A surface Hf atom (bonded to 6 O, and to N of the adsorbate; 0.9 Å below the adsorbate-free surface's top heavy atom) beside the adsorbed product of the step O-H* + Ta(NtBu)(NEt2)3 → O-Ta(NtBu)(NEt2)2* + HNEt2 on hydroxylated monoclinic HfO2(001), with 7.6 bridging OH per nm² (coverage 0.95 per nm²) was studied in r2SCAN ΔSCF on r2SCAN+rVV10 geometries (remark: its lab check passed, but had no case like this; its calibration, in a metal, may not carry over; the product may have lower forms; less sure for a transition metal in a compound), where its Hf 4f7/2 core-level binding energy (CLBE, from the surface's pre-adsorption vacuum level, aligned to one measured peak) equals 21.32 eV.